First-principles data

With LAK on r2SCAN geometries, we obtain for an O atom (bonded to 1 In, 1 Ga and 1 Zn; 3.28 Å from the defect) at an O vacancy holding one H (charge +1; as H on metal; the missing O was bonded to 2 In and 2 Ga; nearest metals Ga at 1.9 Å, In at 2.3 Å, Ga at 2.5 Å, In at 2.8 Å and Ga at 3.6 Å) in amorphous phase of In-Ga-Zn-O with 2:3:1 cation stoichiometry (remark: such values missed their lab check; a learned potential made the glass) an oxygen-17 quadrupolar coupling C_Q of 3.29 MHz.
Calculations on an O atom (bonded to 2 Ga and 1 Zn; 2.88 Å from the defect) at an O vacancy with one H 3.4 Å away (charge +1; as H on metal; the missing O was bonded to 2 Ga and 1 Zn; the metals nearest to the vacant site are Ga at 1.7 Å, Ga at 2.0 Å, Zn at 2.1 Å, Ga at 3.3 Å and Zn at 3.4 Å) in amorphous gallium zinc oxide with an atomic Ga:Zn ratio of 2:1 with HSE06 on r2SCAN geometries (remark: such values missed their lab check; a learned potential made the glass) yield an oxygen-17 quadrupolar coupling C_Q of 4.98 MHz.
With LAK on r2SCAN geometries, we obtain for an O atom (neighbours Ga at 1.78 Å (which has 4 O), Ga at 1.79 Å (4 O); 3.12 Å from the defect) at an O vacancy (charge +2; the missing O was bonded to 2 In and 1 Ga; nearest metals In at 2.2 Å, In at 2.3 Å, Ga at 2.8 Å, Ga at 3.3 Å and Ga at 3.5 Å) in amorphous indium gallium oxide with an atomic In:Ga ratio of 1:2 (remark: such values missed their lab check; a learned potential made the glass; includes a lasting rearrangement of the glass) an oxygen-17 quadrupolar coupling C_Q of -5.45 MHz and an electric field gradient asymmetry parameter of 0.69.
Calculations on an O atom (bonded to 3 Ga; 2.46 Å from the defect) at interstitial H (charge -1; as H on metal; nearest metals Ga at 1.5 Å, Ga at 2.4 Å, Ga at 3.1 Å, Ga at 3.2 Å and Ga at 3.3 Å) in amorphous Ga2O3 (a-Ga2O3) with r2SCAN (remark: such values missed their lab check; a learned potential made the glass; usually not the lowest form at this charge) yield an oxygen-17 quadrupolar coupling C_Q of 6.76 MHz and an electric field gradient asymmetry parameter of 0.12.
With LAK on r2SCAN geometries, we obtain for an O atom (bonded to 3 In; to 4 In without the defect; 3.67 Å from the defect) at interstitial H (charge -1; as a hydroxyl; nearest metals In at 2.5 Å, In at 2.5 Å, In at 2.6 Å, In at 2.9 Å and In at 2.9 Å) in amorphous indium zinc oxide with an atomic In:Zn ratio of 5:1 (remark: such values missed their lab check; a learned potential made the glass; the structure isn't a minimum in HSE06; it may ionize in a larger cell; metals trap two of the electrons, and in HSE06 such forms are almost never as stable as charge +1; includes a lasting rearrangement of the glass) an oxygen-17 quadrupolar coupling C_Q of 3.16 MHz.
Calculations on an O atom (bonded to 1 In and 2 Ga at 1.83 to 2.12 Å) in amorphous In-Ga-Zn oxide (In:Ga:Zn = 1:4:1) (defect-free, quenched sample 3) with r2SCAN (remark: such values missed their lab check; a learned potential made the glass) yield an oxygen-17 quadrupolar coupling C_Q of 5.72 MHz and an electric field gradient asymmetry parameter of 0.38.
Calculations on an O atom (bonded to 2 Ga at 1.81 to 1.82 Å) in amorphous In-Ga oxide (In:Ga = 1:5) (defect-free, quenched sample 8) with HSE06 on r2SCAN geometries (remark: such values missed their lab check; a learned potential made the glass; the sign means little, as η is near 1) yield an oxygen-17 quadrupolar coupling C_Q of -5.21 MHz.
Calculations on an O atom (of a hydroxyl; neighbours Ga at 1.87 Å (which has 4 O), Zn at 2.04 Å (4 O); H at 0.967 Å; 0.97 Å from the defect) at an O vacancy holding two H (charge +2; as one H on metal and a hydroxyl; the missing O was bonded to 2 Ga and 1 Zn; nearest metals Zn at 1.7 Å, Ga at 1.8 Å, Ga at 3.0 Å, Ga at 3.1 Å and Ga at 3.6 Å) in amorphous gallium zinc oxide with an atomic Ga:Zn ratio of 1:1 with r2SCAN (remark: such values missed their lab check; a learned potential made the glass; includes a lasting rearrangement of the glass; the sign means little, as η is near 1) yield an oxygen-17 quadrupolar coupling C_Q of 7.10 MHz and an electric field gradient asymmetry parameter of 0.87.
With LAK on r2SCAN geometries, we obtain for an O atom (bonded to 3 In and 1 Zn; 2.72 Å from the defect) at interstitial H (charge -1; as H on metal; nearest metals In at 1.8 Å, In at 1.9 Å, Zn at 2.6 Å, In at 3.2 Å and Zn at 3.5 Å) in amorphous indium zinc oxide with an atomic In:Zn ratio of 2:1 (remark: such values missed their lab check; a learned potential made the glass; usually not the lowest form at this charge) an oxygen-17 quadrupolar coupling C_Q of 3.84 MHz.
With HSE06 on r2SCAN geometries, we obtain for an O atom (bonded to 2 In and 1 Ga; 3.09 Å from the defect) at an O vacancy holding two H (charge 0; as two H on metals; the missing O was bonded to 1 In, 1 Ga and 1 Zn; nearest metals Ga at 1.7 Å, Zn at 2.0 Å, In at 2.6 Å, Zn at 3.0 Å and In at 3.6 Å) in low-density non-crystalline InGaZnO4 (mass density 5.24 g/cm³) (remark: such values missed their lab check; a learned potential made the glass; includes a lasting rearrangement of the glass) an oxygen-17 quadrupolar coupling C_Q of 5.61 MHz.
Calculations on an O atom (neighbours Zn at 1.91 Å (which has 4 O), Ga at 1.91 Å (4 O), Zn at 1.96 Å (4 O), In at 2.26 Å (6 O); 2.78 Å from the defect) at an O vacancy (charge 0; the missing O was bonded to 2 In and 1 Zn; nearest metals In at 2.0 Å, Zn at 2.3 Å, In at 2.6 Å, Zn at 2.6 Å and In at 3.0 Å) in amorphous phase of In-Ga-Zn-O with 2:1:3 cation stoichiometry with r2SCAN (remark: such values missed their lab check; a learned potential made the glass; it may ionize in a larger cell) yield an oxygen-17 quadrupolar coupling C_Q of -2.21 MHz and an electric field gradient asymmetry parameter of 0.60.
With r2SCAN, we obtain for an O atom (bonded to 1 In, 1 Ga and 1 Zn; 2.41 Å from the defect) at an O vacancy with one H 2.2 Å away (charge -1; as H on metal; the missing O was bonded to 4 In; the metals nearest to the vacant site are In at 1.8 Å, In at 2.0 Å, In at 2.4 Å, In at 2.6 Å and In at 3.7 Å) in amorphous phase of In-Ga-Zn-O with 3:1:1 cation stoichiometry (remark: such values missed their lab check; a learned potential made the glass; it may ionize in a larger cell; metals trap two of the electrons, and in HSE06 such forms are almost never as stable as charge +1; the sign means little, as η is near 1) an oxygen-17 quadrupolar coupling C_Q of -4.87 MHz and an electric field gradient asymmetry parameter of 0.95.
With r2SCAN, we obtain for an O atom (bonded to 1 In and 2 Ga at 1.89 to 2.03 Å) in amorphous In-Ga oxide (In:Ga = 2:1) (defect-free, quenched sample 7) (remark: such values missed their lab check; a learned potential made the glass; the sign means little, as η is near 1) an oxygen-17 quadrupolar coupling C_Q of 4.32 MHz and an electric field gradient asymmetry parameter of 0.92.
Calculations on an O atom (bonded to 1 In, 1 Ga and 1 Zn; 2.61 Å from the defect) at an O vacancy (charge +2; the missing O was bonded to 1 In, 2 Ga and 1 Zn; nearest metals In at 2.3 Å, Zn at 2.4 Å, Ga at 2.6 Å, Ga at 2.7 Å and Ga at 3.1 Å) in amorphous phase of In-Ga-Zn-O with 3:2:1 cation stoichiometry with r2SCAN (remark: such values missed their lab check; a learned potential made the glass) yield an oxygen-17 quadrupolar coupling C_Q of 2.74 MHz and an electric field gradient asymmetry parameter of 0.27.
With HSE06 on r2SCAN geometries, we obtain for an O atom (bonded to 1 In and 2 Ga; 2.79 Å from the defect) at interstitial H (charge -1; as H on metal; nearest metals Ga at 1.5 Å, Ga at 2.6 Å, Ga at 2.9 Å, In at 2.9 Å and Ga at 3.0 Å) in amorphous indium gallium oxide with an atomic In:Ga ratio of 1:1 (remark: such values missed their lab check; a learned potential made the glass; usually not the lowest form at this charge; includes a lasting rearrangement of the glass) an oxygen-17 quadrupolar coupling C_Q of 5.96 MHz.
Calculations on an O atom (bonded to 3 In and 1 Zn at 2.12 to 2.15 Å) in amorphous In-Ga-Zn oxide (In:Ga:Zn = 4:1:1) (defect-free, quenched sample 5) with HSE06 on r2SCAN geometries (remark: such values missed their lab check; a learned potential made the glass) yield an oxygen-17 quadrupolar coupling C_Q of 2.51 MHz.
Calculations on an O atom (bonded to 3 Ga; 1.42 Å from the defect) at an O vacancy (charge +2; the missing O was bonded to 3 Ga; nearest metals Ga at 1.6 Å, Ga at 2.2 Å, Ga at 2.6 Å, Ga at 3.3 Å and Ga at 3.4 Å) in amorphous gallium zinc oxide with an atomic Ga:Zn ratio of 5:1 with HSE06 on r2SCAN geometries (remark: such values missed their lab check; a learned potential made the glass; includes a lasting rearrangement of the glass) yield an oxygen-17 quadrupolar coupling C_Q of 5.91 MHz.
Calculations on an O atom (bonded to 2 In and 2 Ga at 1.94 to 2.35 Å) in amorphous phase of In-Ga-Zn-O with 1:2:1 cation stoichiometry (quenched, defect-free, sample ID 6) with r2SCAN (remark: such values missed their lab check; a learned potential made the glass) yield an oxygen-17 quadrupolar coupling C_Q of 2.52 MHz and an electric field gradient asymmetry parameter of 0.41.
With r2SCAN, we obtain for an O atom (bonded to 3 In; to 4 In without the defect; 1.66 Å from the defect) at an O vacancy (charge +2; the missing O was bonded to 3 In; nearest metals In at 2.3 Å, In at 2.4 Å, In at 3.3 Å, In at 3.4 Å and In at 4.0 Å) in amorphous In2O3 (remark: such values missed their lab check; a learned potential made the glass; includes a lasting rearrangement of the glass) an oxygen-17 quadrupolar coupling C_Q of 5.06 MHz and an electric field gradient asymmetry parameter of 0.22.